At the r2SCAN+rVV10 level, the (001) surface of Ga2AlAsTe3 (Cm) (remark: may be polar) shows a surface energy γ of 0.59 J/m².
At the r2SCAN+rVV10 level, the (0001) facet of rhombohedral LiGe₃AsTe₅ (R3m, No. 160) (remark: may be polar) shows a surface energy γ of 0.51 J/m².
At the r2SCAN+U+rVV10 level, the (001) surface of LaNi2AsO6 (P1) (remark: may be polar) shows a surface energy γ of 1.33 J/m².
At the r2SCAN level, the (12-30) facet of hexagonal NaMo₃S₃ (P6₃/m, No. 176) (remark: perhaps lowered by a distortion) shows a surface energy γ of 0.23 J/m².
According to LDA, the (001) facet of tetragonal ZrTaN₂ (P4/mmm, No. 123) has a surface energy γ of 1.75 J/m².
According to r2SCAN+rVV10, the (120) facet of orthorhombic Mg₂SnGeN₄ (Pmn2₁, No. 31) has a surface energy γ of 1.87 J/m².
At the r2SCAN level, the (010) facet of orthorhombic Sr₂Cu₃Ge₅ (Ibam, No. 72) shows a surface energy γ of 0.78 J/m².
According to r2SCAN, the (113) facet of tetragonal Hf₃Zr₂Si₄ (P4₁2₁2, No. 92) has a surface energy γ of 2.15 J/m².
According to r2SCAN, the (110) surface of Ag16In7B8AsS32 (I-4) has a surface energy γ of 0.29 J/m².
According to r2SCAN, the (101) facet of orthorhombic SrAuIn (Pnma, No. 62) has a surface energy γ of 0.61 J/m².
According to r2SCAN, the (110) facet of tetragonal Zr₄RuPd (P4/mmm, No. 123) has a surface energy γ of 1.80 J/m².
At the r2SCAN level, the (10-11) facet of hexagonal Hf₂Ti₃Ge₃ (P6₃/mcm, No. 193) (remark: perhaps lowered by a distortion) shows a surface energy γ of 1.70 J/m².
At the r2SCAN+rVV10 level, the (10-11) surface of CaZn2Sb2 (P-3m1) shows a surface energy γ of 0.48 J/m².
At the r2SCAN level, the (001) facet of monoclinic Sr₄LaO(BO₃)₃ (Cm, No. 8) shows a surface energy γ of 0.91 J/m².
At the r2SCAN level, the (211) surface of MgNiAl4 (Pmma) (no spin) shows a surface energy γ of 1.07 J/m².
According to r2SCAN, the (301) surface of YMgSn2 (I-42m) has a surface energy γ of 0.88 J/m².
According to r2SCAN, the (103) facet of tetragonal Cr₂B (I4/mcm, No. 140) (without spin polarization) has a surface energy γ of 3.93 J/m².
At the r2SCAN+rVV10 level, the (001) facet of tetragonal BaSr₃Sb₂O (I4mm, No. 107) shows a surface energy γ of 0.49 J/m².
At the r2SCAN level, the (11-22) facet of hexagonal Sc₃V₂Si₃ (P6₃/mcm, No. 193) shows a surface energy γ of 1.72 J/m².
According to r2SCAN, the (110) facet of elpasolite Cs₂NaGdCl₆ has a surface energy γ of 0.22 J/m².
At the r2SCAN level, the (10-1) facet of monoclinic Bi₃SbS₆ (P2₁/m, No. 11) shows a surface energy γ of 0.20 J/m².
At the r2SCAN level, the (203) facet of monoclinic Mg₄Ag₂Ga₅ (P2/m, No. 10) shows a surface energy γ of 0.82 J/m².
At the r2SCAN+rVV10 level, the (10-14) facet of rhombohedral MgAl₁₀O₁₆ (R3m, No. 160) (remark: may be polar) shows a surface energy γ of 2.08 J/m².
According to r2SCAN, the (113) facet of tetragonal YPd₅P (P4/mmm, No. 123) has a surface energy γ of 1.41 J/m².
At the r2SCAN level, the (103) facet of tetragonal CePd₂Si₂ (I4/mmm, No. 139) shows a surface energy γ of 1.28 J/m².
According to r2SCAN, the (213) surface of Cr5B3 (I4/mcm) (no spin) has a surface energy γ of 3.44 J/m².
According to r2SCAN, the (001) surface of Pd5SnSi (P4/mmm) has a surface energy γ of 1.44 J/m².
According to r2SCAN, the (012) surface of WNi (P21/m) (no spin) has a surface energy γ of 3.04 J/m².
According to r2SCAN, the (100) facet of orthorhombic ZrMoAl (Amm2, No. 38) has a surface energy γ of 2.02 J/m².
At the r2SCAN level, the (10-10) facet of trigonal Ba₃FeNb₂O₉ (P-3m1, No. 164) shows a surface energy γ of 1.00 J/m².
At the r2SCAN level, the (101) surface of Ni3IrSi4 (Pm) (no spin) shows a surface energy γ of 2.06 J/m².
According to r2SCAN+rVV10, the (31-3) surface of SbTeSe (C2/m) has a surface energy γ of 0.29 J/m².